## Si₂Ge≡Ge• centre near the SiO2/relaxed Si0.25Ge0.75(001) interface, 0.9 Å into the Si0.25Ge0.75 from interface 1, total charge 0, reaction: Ge• + HF → Ge-F + H
HISS results
remark: one path at one site in one model; the released atom ends up bonded, not free; an end point may not be fully relaxed; the products have a lower arrangement; not checked against measurements
energy of the final state relative to the neutral dangling bond alone and HF in the gas: 0.34 eV